{"formula": "the gas-phase reaction Hf(CH3)2Cp2 + HOSiH2OSiH2OH → Hf(OSiH2OSiH2OH)(CH3)2Cp + CpH", "case": "second reactant: a molecular model of a pair of neighbouring silanols; surface modeled: silica", "xc": "ωB97X-D3(BJ)", "H-O distance (shorter reacting bond in the second reactant) [Å]": 0.96, "H-O Mayer bond order (shorter reacting bond in the second reactant)": 0.94, "H-O distance (longer reacting bond in the second reactant) [Å]": 0.97}